Calculated properties

LaH₂Cl (space group R-3m, No. 166) | r2SCAN+D4 | hole mass (harmonic mean over directions) 0.517 m_e
Rh₂Ru (space group P-3m1, No. 164), neutral H in an interstitial position (Hᵢ), 27 atoms per supercell | LDA | density of states within about 0.4 eV of the Fermi level 1.084 states/eV per atom
HfSc₂Mg (space group P4/mmm, No. 123), (110) slab, d_slab = 11.3 Å | r²SCAN | work function 3.40 eV
B2NP (space group R3m), neutral B vacancy (site 1 of 4), 32-atom cell, from the pure elements | PBEsol | formation energy 2.59 eV
ZnSiO3 (space group Ibam) | DD-r2SCANH | calculated widest gap near the Fermi level 7.738 eV | calculated gap between filled and empty levels 7.738 eV
CdHg7S3Te5 (space group P1), neutral Hg vacancy (site 4 of 7), 32-atom cell, from the pure elements | HSE06 (remark: doubtful: it includes the strain energy of another functional's geometry) | formation energy 2.26 eV
Ni₄Ti₃ (space group R-3, No. 148), Pb on the Ti site (Pb_Ti), substituted fraction x = 1/12 | r2SCAN+SOC (remark: doubtful: the cells may differ in a second way, such as a distortion that only some of them made, so their differences needn't come from the stated change) | density of states within about 0.4 eV of the Fermi level 0.678 states/eV per atom
SnNiMg₁₄ (space group Amm2, No. 38), neutral Mg vacancy (V_Mg) (site 4 of 7), 32-atom simulation cell, with respect to the elemental phases | PBEsol | formation energy 0.75 eV
Bi₂PdCa₆ (space group P-62m, No. 189), (10-10) slab, d_slab = 21.7 Å | optB88-vdW | density of states within about 0.2 eV of the Fermi level 0.633 states/eV per atom
Ga₅AgMg₄ (space group P4/mmm, No. 123), (101) slab, d_slab = 11.9 Å | HSE06 (remark: doubtful: the cells may differ in a second way, such as a distortion that only some of them made, so their differences needn't come from the stated change) | work function 3.72 eV
Sr2In3 (space group C2/m), Cd substituting for In (9-fold site), 1 in 18 | HSE06 | density of states within about 0.4 eV of the Fermi level 0.601 states/eV per atom
HfMn4In (space group F-43m), Ta substituting for Hf, 1 in 4 | PBEsol+DMFT | largest lasting moment of a d shell in the paramagnet 2.939 μB | largest instantaneous moment of a d shell 3.290 μB
GaFeMn₂ (space group P4/mmm, No. 123), neutral He in an interstitial position (Heᵢ), 32-atom simulation cell, with respect to the elemental phases | PBEsol | formation energy 4.25 eV
Rh₄ZrMg₂Ge (space group P4/mmm, No. 123), Hf on the Zr site (Hf_Zr), substituted fraction x = 1/4 | r²SCAN | lattice constant a 4.323 Å | lattice constant c 6.391 Å | mean distance from the doped site to its 14 nearest neighbours 2.889 Å | change in volume per atom -0.285 %
Ag₁₂Au₄FeMn (space group P-1, No. 2) | MACE-MPA-0 (machine-learned potential) | formation energy 0.04 eV/atom
PbMgKCs (space group Ama2, No. 40), Ba on the K site (Ba_K), substituted fraction x = 1/8 | PBEsol | substitution energy -0.33 eV